First-principles data

- Pd₇Se₂ in P2₁/c, No. 14, neutral Pd-site vacancy, in the palladium-rich limit, 4e position at fractional coordinates 0.47, 0.6, 0.65: r2SCAN formation energy 0.4 eV